Computed values

[PBE+D3(BJ)] 1T-hafnium disulfide (P-3m1, trigonal): volumetric mass density = 6.243 g/cc, mean nearest-neighbour distance = 2.536 angstrom, cell length a = 3.598 angstrom, c = 5.755 angstrom, mean Hf–neighbor distance (6 nearest neighbors) = 2.536 angstrom [observed: density = 6 g/cm³ (hexagonal), a = 3.625, c = 5.846 Å (CdI2 type)]
[r2SCAN meta-GGA] Mo4WTa (Cmme, orthorhombic), 2 + 2 superlattice: calculated bandgap = 0.00 eV
[WC] BiPd2Co2SbAs2 (Pmm2, orthorhombic), 1 + 1 superlattice (remark: doubtful: it includes the strain energy of another functional's geometry): enthalpy of formation = -0.16 eV atom⁻¹
[r2SCAN+rVV10] GeBi2SeTe3, isolated sheet, two layers, turned 180°, Se over a deeper Te (remark: doubtful): vacuum work function = 4.12 eV
[BLYP+D3] ordered AlSe0.5S0.5, isolated sheet, two layers, parallel, Se over S (remark: doubtful): E_vac − E_CBM = 3.52 eV
[MACE-MPA-0 (machine-learned potential)] YLuO3 (P3m1, trigonal): bulk modulus = 155 GPa
[DFT (PBEsol)] alpha-MoSi2 (I4/mmm): cell length a = 3.194 angstrom, c = 7.829 angstrom, volumetric mass density = 6.325 g/cc, mean nearest-neighbour distance = 2.590 angstrom, mean Mo–neighbor distance (10 nearest neighbors) = 2.606 angstrom [observed: a = 3.203, c = 7.89 Å (CaC2 type), density = 6.2 g/cm³ (tetragonal, 293 K)]
[r2SCAN meta-GGA] InCu2Ag (P4/mmm, tetragonal): average volume per atom = 15.3 A^3/atom
[HSE06 hybrid DFT] zinc-blende aluminum phosphide: calculated bandgap = 2.44 eV [observed: band gap = 2.5 eV (0 K)]
[RPBE] diamond-cubic Ge (Fd-3m) (remark: doubtful: the gap is so narrow that the bands may be crossed or inverted): calculated bandgap = 0.07 eV
[MACE-MPA-0 (machine-learned potential)] MnFeCoNi2 (Pc), 2 + 2 superlattice: enthalpy of formation = 0.00 eV atom⁻¹
[DFT-LDA] ZrS2 (zirconium disulfide), isolated sheet, two layers, turned 180°, S over S: bilayer binding energy = 0.112 J m-2
[DFT (PBE)] NbZrCN (P4mm, tetragonal), 2 + 2 superlattice: average volume per atom = 11.8 A^3/atom
[rev-vdW-DF2] Bi2PbTe4, isolated sheet, two layers, parallel, Te over a deeper Te: E_vac − E_CBM = 4.61 eV
[DFT (PBEsol)] B2CTe, sheet, two layers, turned 180°, B over B: DOS within ~0.2 eV of EF = 0.203 states/eV per atom
[HSE06 hybrid DFT] WSSe, sheet, two layers, turned 180°, S over Se (remark: doubtful): ionization potential (IP) = 4.81 eV
[GW (G0W0@PBE)] ordered Ga0.5Al0.5As (P3m1, trigonal): calculated bandgap = 1.55 eV
[DFT (PBE)] TaTiCN (P3m1): DOS within ~0.4 eV of EF = 0.431 states/eV per atom
[DFT (PBEsol)] PbHg2GeO6 (R-3, rhombohedral), 1 + 1 superlattice: average volume per atom = 12.3 A^3/atom
[DFT-LDA] Ta2Zr2Si3Ge (Pm) (remark: doubtful: it includes the strain energy of another functional's geometry): enthalpy of formation = -0.44 eV atom⁻¹
[DFT (PBE)] ZrSc2As2SeS (Pmmm, orthorhombic), 1 + 1 superlattice: average volume per atom = 22.2 A^3/atom
[r2SCAN+D3(BJ)] TaNbSe2Te2 (P3m1): volumetric mass density = 7.686 g/cc, mean nearest-neighbour distance = 2.662 angstrom, cell length a = 3.566 angstrom, c = 13.48 angstrom, mean Se–neighbor distance (3 nearest neighbors) = 2.593 angstrom
[DFT (PBEsol)] chalcopyrite AgGaSe2 (I-42d): calculated bandgap = 0.20 eV [observed: band gap = 1.83 eV]
[DFT (PBEsol)] Nb6GaSb (P-4m2), 2 + 2 superlattice (remark: doubtful): DOS within ~0.4 eV of EF = 1.004 states/eV per atom